Formula & Space group & Case & Method & Remark & Result & observed \\
\hline
WNb3Se4Te4 & P3m1 & - & r2SCAN+rVV10 & - & atomic volume 24.2 Å3/atom & - \\
W2TiMoTe8 & P3m1 & - & MS2 & doubtful: it includes the strain energy of another functional's geometry & E_f -0.29 eV atom⁻¹ & - \\
rhombohedral In3AlSe6 & R3, no. 146 & - & DFT-r2SCAN & - & E_f -0.71 eV atom⁻¹ & - \\
GaAlN2 & P3m1 & +2.4% biaxial strain in the (10-10) plane & DFT-r2SCAN & - & atomic volume 11.3 Å3/atom & - \\
TiRuAl2 & F-43m & at 12 GPa & DFT-r2SCAN & - & calculated band-gap energy 0.73 eV & - \\
YNbP2 & R-3m & - & DFT-r2SCAN & - & E_f -1.29 eV atom⁻¹ & - \\
tetragonal InAl2NP2 & I-4m2, no. 119 & - & DFT-PBEsol & - & calculated band-gap energy 0.31 eV & - \\
rhombohedral In3GaSe2S2 & R3m, no. 160 & pressurized to 6 GPa & r2SCAN+D3(BJ) & without LO-TO splitting & maximum zone-center phonon frequency (no LO-TO splitting) 321 cm⁻¹ & - \\
cubic MgTiCuZn & F-43m, no. 216 & +2% isotropic strain within the (110) plane & DFT-HSE06 & - & calculated band-gap energy 0.00 eV & - \\
tetragonal Ca2Ag3La & P4/mmm, no. 123 & - & DFT (LDA) & - & atomic volume 23.9 Å3/atom & - \\
monoclinic Sc6AlGaSi4 & C2/m, no. 12 & +1.6% isotropic strain within the (001) plane & DFT-r2SCAN & - & maximum first-shell bond length around aluminum 2.844 Å; εzz (z normal to the (001) plane) -0.386 % & - \\
AlSbO4 & I-4 & - & DFT-r2SCAN & - & calculated minimum direct energy gap 3.893 eV & - \\
tetragonal In2Ga2AlSb5 & I-4m2, no. 119 & - & r2SCAN+D4 & - & calculated minimum direct energy gap 0.408 eV & - \\
Hf3C2N & I4/mmm & - & DFT-HSE06 & - & bulk modulus K 261 GPa & - \\
monoclinic Na2SnCl4F2 & C2/m, no. 12 & - & r2SCAN+D3(BJ)-ATM & doubtful & directional harmonic mean hole mass ⟨1/mh*⟩⁻¹ 2.061 m_0 & - \\
Zn4SSeTe2 & Cm & +1.5% uniaxial strain along [010] & DD-r2SCANH & - & calculated band-gap energy 1.60 eV & - \\
orthorhombic Pt2AgZn & Pmmm, no. 47 & - & DFT-PBEsol & - & ν (Hill average) 0.385; polycrystalline longitudinal sound velocity 4.063 km/s; transverse sound velocity vt of the polycrystalline aggregate 1.758 km/s; θD from the mean sound velocity 240.3 K & - \\
rhombohedral ZnGa4P4S & R3m, no. 160 & - & DFT-PBEsol & without LO-TO splitting & maximum zone-center phonon frequency (no LO-TO splitting) 378 cm⁻¹ & - \\
orthorhombic columbium carbide & Cmcm, no. 63 & in the unit cell of NbB & DFT-r2SCAN & - & near-Fermi-level density of states (DOS, window half-width ≈ 0.2 eV) 0.538 states/eV per atom; avg. Fermi velocity vF 5.888 10⁵ m/s & - \\
tetragonal mercury monoxide & I4/m, no. 87 & in the unit cell of CdO & HISS & - & calculated band-gap energy 2.58 eV & unstrained HgO (montroydite, Pnma): band gap = 1.9 eV \\
monoclinic Mg3Zn3S2Se4 & Cm, no. 8 & - & PET-MAD-S 1.6 (machine-learned potential) & - & G_VRH 23.66 GPa; VRH Young's modulus 62.35 GPa; max. Γ phonon freq. (computed cell) 359.5 cm⁻¹; ν (Hill average) 0.318; polycrystalline longitudinal sound velocity 4.794 km/s; transverse sound velocity vt of the polycrystalline aggregate 2.477 km/s & - \\
hexagonal Au3Zn & P-6m2, no. 187 & - & rMS-RPBEl & - & near-Fermi-level density of states (DOS, window half-width ≈ 0.2 eV) 0.307 states/eV per atom; avg. Fermi velocity vF 9.723 10⁵ m/s & - \\
cubic GaNbF6 & Fm-3m, no. 225 & - & vdW-DF & - & directional harmonic mean hole mass ⟨1/mh*⟩⁻¹ 0.955 m_0 & - \\
Ta2PtPd & Amm2 & - & DFT-HSE06 & - & calculated band-gap energy 0.00 eV & - \\
tetragonal Lu2WMo & P4mm, no. 99 & - & r2SCAN+SOC & - & near-Fermi-level density of states (DOS, window half-width ≈ 0.2 eV) 0.769 states/eV per atom; avg. Fermi velocity vF 3.647 10⁵ m/s & - \\
SnSiGe2 & P3m1 & - & MVS & - & calculated band-gap energy 0.17 eV & - \\
trigonal Cd3HgMn2Te6 & P3m1, no. 156 & in the unit cell of Cd3HgZn2Te6 & DFT-r2SCAN & - & net spin moment 0.83 Bohr magnetons per atom & - \\
hexagonal CaRh3Ga2 & P6/mmm, no. 191 & - & DFT-PBEsol & doubtful & near-Fermi-level density of states (DOS, window half-width ≈ 0.2 eV) 0.529 states/eV per atom & - \\
hexagonal K3AgTe & P63/m, no. 176 & - & DFT-r2SCAN & - & atomic volume 39.6 Å3/atom & - \\
tetragonal Cd4Co & I4/m, no. 87 & - & DFT-HSE06 & - & atomic volume 18.8 Å3/atom & - \\
orthorhombic Ag2CdSiS2Te2 & Fmm2, no. 42 & - & DFT-HSE06 & - & E_f -0.38 eV atom⁻¹ & - \\
Mg2InN & P63/mmc & - & rMS-RPBEl & - & calculated band-gap energy 0.00 eV & - \\